First-principles data

| crystal | symmetry | method | result |
|---|---|---|---|
| intermetallic Mg6CuGa | #139 | r²SCAN | density ρ 2.946 g/cm^3; mean distance to the closest neighbouring atom 2.883 Å; unit-cell edge length a 4.473 Å; c 15.72 Å; average distance from the Cu site to its 8 nearest neighbors 2.790 Å |
| intermetallic TiPdAl | #189 | PBEsol | density ρ 6.596 g/cm^3; mean distance to the closest neighbouring atom 2.632 Å; unit-cell edge length a 7.340 Å; c 2.934 Å; average distance from the Pd site to its 11 nearest neighbors 2.723 Å |